Computed values

GdNi2 [Fd-3m, cubic], neutral Vac_Gd, supercell size: 24 atoms; r²SCAN; average DOS within approximately ±0.4 eV of the Fermi level 0.752 states/eV per atom; spin polarization P close to the Fermi level 30.30 %; total spin magnetic moment of the cell 48.59 Bohr magnetons; maximum local spin moment 7.191 Bohr magnetons
Sr2Zn3InAl4 [C222, orthorhombic], Ga_Zn (4-fold site), on 1 of 9 sublattice sites; PBEsol; average DOS within approximately ±0.4 eV of the Fermi level 0.320 states/eV per atom
ScPdZn4 [F-43m, cubic], neutral H_i, supercell size: 24 atoms; PBEsol; average DOS within approximately ±0.4 eV of the Fermi level 0.590 states/eV per atom
Ba2SrCa [P4mm], neutral Ba-on-Sr antisite, 32-atom cell; LDA; average DOS within approximately ±0.4 eV of the Fermi level 1.135 states/eV per atom
Zr2TaNbTe8 [P-3m1, trigonal], neutral Nb_Zr, supercell size: 36 atoms; r²SCAN; average DOS within approximately ±0.4 eV of the Fermi level 0.506 states/eV per atom
Ta3NbC5 [Cm, monoclinic]; LDA; average DOS within approximately ±0.4 eV of the Fermi level 0.376 states/eV per atom
KLaTa2O6 [Fm-3m, cubic], F_O, doped with 16.7% fluorine; LAK; average DOS within approximately ±0.4 eV of the Fermi level 0.339 states/eV per atom
Ba3Mg2In7 [C2/m, monoclinic]; PBEsol; average DOS within approximately ±0.4 eV of the Fermi level 0.463 states/eV per atom
SrPd2Au4 [I4/mmm], neutral Sr vacancy, 28-atom cell; r2SCAN+SOC; average DOS within approximately ±0.4 eV of the Fermi level 0.428 states/eV per atom
La5Sn2O12 [C2/m, monoclinic], Tl_Sn, on 1 of 4 sublattice sites; HSE06; average DOS within approximately ±0.4 eV of the Fermi level 0.721 states/eV per atom
Y8SiAs4S3 [R-3m, rhombohedral]; optB88-vdW; average DOS within approximately ±0.4 eV of the Fermi level 0.240 states/eV per atom
AgIn2Ga9 [P4/mmm, tetragonal], neutral Vac_In, supercell size: 24 atoms; LDA; average DOS within approximately ±0.4 eV of the Fermi level 0.413 states/eV per atom
BaSrCoWO6 [F-43m, cubic]; N12 (remark: not the ground state); average DOS within approximately ±0.4 eV of the Fermi level 0.373 states/eV per atom; spin polarization P close to the Fermi level -81.53 %; maximum local spin moment 2.525 Bohr magnetons
Sc2C [P-3m1]; vdW-DF; average DOS within approximately ±0.4 eV of the Fermi level 0.848 states/eV per atom
NbO [Pm-3m, cubic], Mg_Nb, on 1 of 12 sublattice sites; N12; average DOS within approximately ±0.4 eV of the Fermi level 0.370 states/eV per atom
HfPt8 [I4/mmm, tetragonal], neutral Vac_Pt (next to 2 Hf and 10 Pt), supercell size: 27 atoms; r2SCAN-L; average DOS within approximately ±0.4 eV of the Fermi level 0.795 states/eV per atom
V4Mo3Fe [P4/mmm]; r²SCAN (remark: doubtful); average DOS within approximately ±0.4 eV of the Fermi level 0.678 states/eV per atom; spin polarization P close to the Fermi level 10.99 %; maximum local spin moment 2.455 Bohr magnetons
Hf3Mn2Ir [P4/mmm], Mo substituting for Hf (next to 6 Hf and 8 Mn), 8.33% Mo; r2SCAN+rVV10; average DOS within approximately ±0.4 eV of the Fermi level 0.611 states/eV per atom; total spin magnetic moment of the cell 0.000 Bohr magnetons; maximum local spin moment 0.000 Bohr magnetons
2H-NbS2 [P63/mmc], Re substituting for Nb, 25% Re; r²SCAN; average DOS within approximately ±0.4 eV of the Fermi level 0.614 states/eV per atom
YScIn2N4 [Cmmm], O substituting for N (next to 4 In, 1 Sc and 1 Y), 1 in 16; PBEsol; average DOS within approximately ±0.4 eV of the Fermi level 0.074 states/eV per atom
Ag5Cu4 [P31m, trigonal], neutral Vac_Ag (next to 6 Ag and 6 Cu), supercell size: 27 atoms; PBEsol; average DOS within approximately ±0.4 eV of the Fermi level 0.280 states/eV per atom
WRuCo2 [P4/mmm, tetragonal]; LDA; average DOS within approximately ±0.4 eV of the Fermi level 0.921 states/eV per atom
PdAgS4 [P2/c, monoclinic], neutral Vac_Pd, supercell size: 24 atoms; TASK (remark: doubtful: the cell's symmetry or starting geometry may have kept it from a lower structure); average DOS within approximately ±0.4 eV of the Fermi level 0.480 states/eV per atom
ScHCl [R-3m, rhombohedral]; r²SCAN; average DOS within approximately ±0.4 eV of the Fermi level 0.247 states/eV per atom